Calculated properties

tetragonal Co2NiB (space group I-4), (100) surface, 8.4 Å film
functional: r²SCAN
surface energy: 2.67 J/m²

rhombohedral La2ZnCrO6 (space group R-3), (11-20) surface, 5.5 Å film
functional: GGA-PBEsol
surface energy: 0.87 J/m²

Nb6Mn7 (space group R-3m), (10-11) surface, 4.1 Å film
functional: PET-OMat-S (machine-learned potential)
surface energy: 2.73 J/m²

tetragonal RhZn8 (space group I4/mmm), (100) surface, 8.2 Å film
functional: LDA
remark: doubtful: it includes the strain energy of another functional's geometry
surface energy: 1.40 J/m²

monoclinic ZnSnAsSb (space group Cc), (010) surface, 8.6 Å film
functional: HISS+SOC
remark: doubtful: it includes the strain energy of another functional's geometry
surface energy: 0.61 J/m²

tetragonal Sc4HfCu5 (space group P4/mmm), (110) surface, 9.0 Å film
functional: PET-OMAD-S (machine-learned potential)
surface energy: 1.31 J/m²

trigonal Al2BP2As (space group P3m1), (11-20) surface, 9.2 Å film
functional: PBEsol+D3(BJ)
remark: doubtful: it includes the strain energy of another functional's geometry
surface energy: 1.18 J/m²

SrIrNiSb2 (space group P4/nmm), (100) surface, 9.1 Å film
functional: HSE
remark: doubtful: it includes the strain energy of another functional's geometry
surface energy: 0.86 J/m²

cubic RuCoCuAl (space group F-43m), (110) surface, 4.1 Å film
functional: MACE-MPA-0 (machine-learned potential)
surface energy: 1.76 J/m²

tetragonal Ti2Cr (space group I4/mmm), (101) surface, 5.8 Å film
functional: r2SCAN+rVV10
surface energy: 2.69 J/m²

tetragonal NaAlH4 (space group I41/a), (101) surface, 13.5 Å film
functional: GGA-PBEsol
surface energy: 0.25 J/m²

monoclinic TlFeSe2 (space group C2/m), (100) surface, 10.3 Å film
functional: SevenNet-l3i5 (machine-learned potential)
remark: not the ground state
surface energy: 0.08 J/m²